Calculated properties

1. gaseous TiF(NH3)⁺, triplet, cation of: amminefluorotitanium: r2SCAN-D4//ωB97X-D3(BJ) (remark: the singlet is spin-contaminated, so the true gap is probably about twice this) singlet energy relative to the triplet (without ZPE) 0.16 eV
2. slab model of the orthorhombic Pca21 HfO₂ (001) surface (free-standing, 6 cation layers), c-axis polarization, 1×2 cell (52 Å²) containing 1 O vacancy and 2 Nd in place of Hf, the dopants in the outermost cation plane on the P− side, with 2 OH⁻ adsorbed on P+ and 2 H⁺ on P−: r2SCAN on r2SCAN+rVV10 geometries (remark: not checked against measurements) solution energy (taking up hexagonal Nd2O3 and giving off monoclinic HfO2) -0.676 eV per Nd
3. amorphous mixed oxide of indium, gallium and zinc in the atomic proportions 4:1:1, O vacancy (charge +1; the missing O was bonded to 4 In; nearest metals In at 2.2 Å, In at 2.3 Å, In at 2.5 Å, In at 2.7 Å and Ga at 3.3 Å): HSE06 (remark: not checked against measurements; a learned potential made the glass; it may ionize in a larger cell) E(q) − [E(q+1) + E(q−1)]/2 (positive means charge state q is never stable) 0.40 eV
4. O vacancy near the interface, SiO₂ on Si₃N₄, at a depth of 0.2 Å in amorphous Si₃N₄ from interface 1, 2-fold coordinated by Si: HISS (remark: one site in one model; the carrier is trapped on other atoms nearby; the defect moves or rebonds away from this site; the same calculation in HSE06 missed its lab check) U_eff = E(q+1) + E(q−1) − 2E(q) at q = 0 4.47 eV
5. thermal ALD of Mo on Mo(321) from Mo(CO)6, then O2, then H2, doses: 10 Pa for 2 s then 100 Pa for 10 s then 100 Pa for 10 s, with 5 s purges: a mean-field microkinetic model on optB88-vdW//rev-vdW-DF2 (worse than guessing on published processes) (remark: this model missed its lab check; every site acts as a step edge in the model; the model has no sink for the precursor's carbon, so any that stays limits growth; saturation is unsure, as dense layers rebuild the surface; self-limited growth, with solid MoO2 favoured; the precursor alone deposits more if its residues can form a compound) net Mo GPC at 100 °C 3.1 atoms/nm²
6. hydroxylated α-cristobalite SiO₂(101) (4.9 single silanols/nm²), butanethiol adsorbed, in-plane cell area 1.63 nm²: r2SCAN+rVV10 (remark: not checked against measurements) E_ads of the molecule (negative = bound) -0.71 eV
7. diamond-cubic germanium, interstitial Li atom (Liᵢ), charge +1, defect conc. 1E20 cm-3, w/o free-carrier scattering: HSE06 (partly with r2SCAN force constants) + T-matrix and Boltzmann transport (remark: the same calculation in r2SCAN missed its lab check on dopants that give free carriers) κL reduction at 300 K 10 %, increase in thermal resistivity at 300 K 1.7 m K/kW
8. diamond cubic elemental silicon, Mo substitutional (Mo_Si), charge state 0, 2 unpaired spins, defect concentration 1e20 cm⁻³: PBEsol (partly with r2SCAN force constants) + T-matrix and Boltzmann transport (remark: the same calculation in r2SCAN missed its lab check; leaves out scattering by the defect's spin or reorientation; from a small supercell, whose images affect the defect strongly) mean phonon-defect scattering rate at 1 THz (force-constant perturbation only) 0.24 ns⁻¹, mean phonon-defect scattering rate at 1.5 THz (force-constant perturbation only) 1.4 ns⁻¹, mean phonon-defect scattering rate at 2 THz (force-constant perturbation only) 5.5 ns⁻¹, mean phonon-defect scattering rate at 3 THz (force-constant perturbation only) 220 ns⁻¹, mean phonon-defect scattering rate at 4 THz (force-constant perturbation only) 140 ns⁻¹, mean phonon-defect scattering rate at 6 THz (force-constant perturbation only) 99 ns⁻¹
9. activated complex in the gas-phase protolytic reaction TiCl₄ + (CH₃)₂NNH₂ → Ti(CH₃N(CH₃)NH)Cl₃ + HCl, on the singlet potential energy surface: ωB97X-D3(BJ) forming H–Cl bond length 1.52 angstrom, Mayer bond order between the bond-forming H and Cl atoms 0.60
10. gaseous SnMeCl⁻, doublet, anion of: chloro(methyl)tin: ωB97X-D3(BJ) tin–carbon distance 2.220 angstrom, tin–chlorine distance 2.517 angstrom, C-Sn-Cl bond angle 91 degrees
11. 4H-carborundum (space group P6₃mc), Cl–N defect pair (Cl_C–N_C), 4H, q = 0, C1 defect symmetry: PBEsol at r2SCAN's lattice (remark: the structure may be metastable in r2SCAN) average distance between the defect N atom and 3 neighboring Si atoms 1.763 angstrom
12. non-crystalline Si₃N₄ with 4.3 surface NH₂ and 4.3 surface NH per square nanometer, reaction N-H* + TiCl4 → N-TiCl3* + HCl at a full inhibitor layer of acetic acid (bound by AcOH + NH2* → C2H3O2* + NH3; 4.3 per nm²), less one molecule per cell,, in-plane cell area 1.16 nm²: optB88-vdW//r2SCAN+rVV10 (remark: not checked against measurements; its edge-sharing tetrahedra may be unusually reactive; one patch of a glass that a learned potential made; the slab has a lower form) apparent barrier (transition state vs. separated reactants) -0.13 eV, activation barrier from the adsorbed state 1.27 eV, reaction energy with the products still adsorbed, referenced to the separated reactants -0.39 eV, overall reaction energy, separated reactants to separated products -0.37 eV
13. a free-standing (101) film of 8 cation layers cut from polar orthorhombic (Pca21) ZrO2, polar axis c, at +3% biaxial strain, with 1 × (OH⁻ added on the positive face and H⁺ added on the negative face) per 39 Å² cell: r2SCAN+rVV10 (remark: not checked against measurements) avg. bond length (cation layer no. 1 from the +P surface) 2.106 angstrom, avg. bond length (cation layer no. 2 from the +P surface) 2.134 angstrom, avg. bond length (cation layer no. 3 from the +P surface) 2.160 angstrom, avg. bond length (cation layer no. 4 from the +P surface) 2.160 angstrom, avg. bond length (cation layer no. 5 from the +P surface) 2.162 angstrom, avg. bond length (cation layer no. 6 from the +P surface) 2.157 angstrom
14. gaseous MoCp(CO)2, name: dicarbonyl(cyclopentadienyl)molybdenum: ωB97M-V//ωB97X-D3(BJ) electronic energy of the quartet relative to the doublet 0.15 eV
15. SrTiO₃ perovskite (1 Al replacing Ti, 1 H interstitial, 8-f.u. cell), stress-free P1 cell, most stable ordering found, pseudocubic frame with a ≤ b ≤ c: PBEsol (remark: the same calculation in r2SCAN+rVV10 missed its lab check; the cell is polar, so this may be a frozen ferroelectric's response; omits the quantum motion that keeps real SrTiO3 non-polar) soft phonon frequency for polarization along a 109 cm-1, soft-mode wavenumber along b 110 cm-1, ω_soft (E ∥ c) 30 cm-1, Δε_soft/ε_ion along a 0.24, relative contribution of the soft mode to the lattice dielectric constant along b 0.11, c-axis soft-mode contribution normalized to the c-axis ionic dielectric constant 0.20
16. IGZO (space group R3m), substitutional F impurity at the O site (F_O), ordered cell, site: O (nearest neighbors 1 Ga, 3 Zn), charge state: +1, defect conc.: 1e20 cm^-3, carrier scattering excluded, directional avg.: HSE06 (partly with r2SCAN force constants) + T-matrix and Boltzmann transport (remark: the same calculation in r2SCAN missed its lab check on dopants that give free carriers; the defect's scattering is probably a little low; the real, disordered material conducts heat much less well) thermal conductivity (lattice part, 200 K) 36.1 W/(m K), thermal conductivity (lattice part, 400 K) 15.9 W/(m K), thermal conductivity (lattice part, 600 K) 10.3 W/(m K)
17. hydroxyl-terminated α-Al₂O₃(0001) (15.3 μ-OH/nm²), band of the bend of OH bonded to two Al (mixed with the bend of OH bonded to two Al and Mo; the 2nd highest in wavenumber of 4 such; 2 modes per cell) at the reacting site after the step O-H* + MoOCl4 → O-MoOCl3* + HCl, 1.4 nm² per periodic cell: r2SCAN+rVV10 (remark: such values missed their lab check in r2SCAN+rVV10; the product may have lower forms) intensity-weighted band centre (harmonic) 930 cm-1
18. ZrO₂ (Pca2₁) doped with Ge at 6.25% of the cation sublattice, film orientation (001), biaxial strain 0%, one Zr₃₀Ge₂O₆₄ SQS, switching path: uniform, via tetragonal: HSE06 on r2SCAN+rVV10 geometries (remark: not checked against measurements) barrier height for polarization switching 18.6 meV per formula unit
19. surface-bound CH₃ on silicon-terminated CoSi₂(111): rev-vdW-DF2 minimum bond length from adsorbed-species carbon to surface silicon 1.90 angstrom, r(C–H) within the adsorbate 1.10 angstrom
20. CCH₂CH₂CO on Ru(0001): optB88-vdW//rev-vdW-DF2 (remark: the same calculation in rev-vdW-DF2 missed its lab check) formation energy relative to CH₄(g), H₂O(g) and H₂(g) 2.87 eV
21. bare C54-TiSi₂(001) slab, reaction Ru(dmbd)(CO)3 → Ru(dmbd)(CO)2* + CO* (Ru(dmbd)(CO)3 = tricarbonyl(2,3-dimethylbutadiene)ruthenium), in-plane cell area 1.57 nm²: rev-vdW-DF2//r2SCAN+rVV10 (remark: r2SCAN+rVV10 missed its lab check on barriers; other bonds change too; the slab has a lower form) activation barrier from the adsorbed state 0.46 eV, apparent barrier (transition state vs. separated reactants) -2.45 eV
22. first transition state in the aqueous cleavage of the Si-O bond of Si(OSiH3)3-OH (a cluster model of SiO2) by acid hydrolysis with H3O⁺, 3 further explicit waters, etchant at 1 mol/L, associative path; at this point: Si-O forms: ωB97M-V/SMD//B3LYP-D4 Si-O WBO (bond to leaving group) 0.51, IAO partial charge of the central Si 1.92 e, IAO-derived partial atomic charge on the O being displaced -0.72 e, Wiberg bond order (WBO) of the forming silicon–oxygen bond 0.20
23. the reaction Al(CH2CHCH2)(C2H5)* → Al(CH2CHCH2)* + C2H5* on Al/Ir-terminated IrAl(110): optB88-vdW//rev-vdW-DF2 (remark: the same calculation in rev-vdW-DF2 missed its lab check) ETS − EIS, with the adsorbed reactant as initial state 0.91 eV
24. monoclinic HfO2 (space group P21/c), interstitial O, charge -1, spin 1/2, about C1 symmetry, nucleus: O with 2 O at 2.03 to 2.30 Å and 3 Hf at 2.10 to 2.35 Å, part of the defect and with the most spin: HSE06 (remark: this charge is never the stable one) integrated p spin density inside the atomic PAW sphere 0.517 electrons